DFT results

When Sc2GaAl2N5 (R-3m) is calculated with GGA-PBEsol, the elastic constant C13 is 90.36 GPa, the elastic constant C33 is 523.4 GPa, the elastic constant C44 is 146.3 GPa, the Poisson's ratio (Hill average) is 0.217, the longitudinal speed of sound in a polycrystal is 9.585 km/s and the transverse speed of sound in a polycrystal is 5.765 km/s. When Al4P3As (R3m) is calculated with PBE+D3(BJ), the elastic constant C13 is 42.82 GPa, the elastic constant C33 is 165.9 GPa, the elastic constant C44 is 41.01 GPa, the Poisson's ratio (Hill average) is 0.265, the Vickers hardness (empirical estimate) is 7.054 GPa and the longitudinal speed of sound in a polycrystal is 7.303 km/s. We ran GGA-PBEsol on GeSi13 (R3) and found that its elastic constant C13 is 43.48 GPa, its elastic constant C33 is 189.3 GPa, its elastic constant C44 is 55.30 GPa, its Poisson's ratio (Hill average) is 0.229, its Vickers hardness (empirical estimate) is 9.191 GPa and its longitudinal speed of sound in a polycrystal is 8.213 km/s. We ran LDA on Zn5HgS6 (P3m1) and found that its elastic constant C13 is 52.72 GPa, its elastic constant C33 is 159.1 GPa, its elastic constant C44 is 26.79 GPa, its Poisson's ratio (Hill average) is 0.328, its longitudinal speed of sound in a polycrystal is 4.932 km/s and its transverse speed of sound in a polycrystal is 2.498 km/s. We ran PBE+D3(BJ) on Ga4TeSe2S (P3m1) and found that its elastic constant C13 is 11.75 GPa, its elastic constant C33 is 35.69 GPa and its elastic constant C44 is 11.64 GPa. We ran GGA-PBE on InSc2AlN4 (P3m1) and found that its elastic constant C13 is 107.7 GPa, its elastic constant C33 is 193.4 GPa and its elastic constant C44 is 57.48 GPa. We ran GGA-PBEsol on delta-WN (P-6m2) and found that its elastic constant C13 is 282.1 GPa, its elastic constant C33 is 759.9 GPa, its elastic constant C44 is 130.1 GPa, its Poisson's ratio (Hill average) is 0.303, its longitudinal speed of sound in a polycrystal is 6.353 km/s and its transverse speed of sound in a polycrystal is 3.378 km/s. When La2CoO4 (I4/mmm) is calculated with GGA-PBEsol, the elastic constant C13 is 116.2 GPa, the elastic constant C33 is 274.4 GPa, the elastic constant C44 is 67.35 GPa and the largest spin moment on one atom is 1.308 μB. Measurements on La2CoO4 (Cmce) find an ordered moment of 2.9 μB (for Co). We ran revPBE on TiTaC2 (P4/mmm) and found that its elastic constant C13 is 115.0 GPa, its elastic constant C33 is 627.9 GPa, its elastic constant C44 is 194.6 GPa, its Poisson's ratio (Hill average) is 0.199, its longitudinal speed of sound in a polycrystal is 7.701 km/s and its transverse speed of sound in a polycrystal is 4.721 km/s. When Ga2CS (R3m) is calculated with GGA-PBEsol, the elastic constant C13 is 39.99 GPa, the elastic constant C33 is 157.7 GPa and the elastic constant C44 is 35.75 GPa. When InGaAlN3 (P3m1) is calculated with GGA-PBEsol, the elastic constant C13 is 97.61 GPa, the elastic constant C33 is 336.9 GPa, the elastic constant C44 is 64.97 GPa, the Poisson's ratio (Hill average) is 0.293, the Vickers hardness (empirical estimate) is 12.23 GPa and the longitudinal speed of sound in a polycrystal is 6.982 km/s. When In3AlO6 (R3) is calculated with GGA-PBEsol, the elastic constant C13 is 107.4 GPa, the elastic constant C33 is 233.1 GPa, the elastic constant C44 is 70.49 GPa, the Poisson's ratio (Hill average) is 0.310, the longitudinal speed of sound in a polycrystal is 6.447 km/s and the transverse speed of sound in a polycrystal is 3.386 km/s.